First-principles data

Ru2IrO6 (No. 164) was studied in HSE06 hybrid DFT, where its calculated VBM–CBM gap equals 0.00 eV.
KNiO6I (No. 149) was studied in r2SCAN meta-GGA, where its mean atomic volume equals 14.3 Å³/atom.